Calculations on ordered Tl3Si0.5Ge0.5F7 (Cmmm) (P = 4.5 GPa) with HSE06@PBE yield a calculated minimum vertical band gap of 4.409 eV.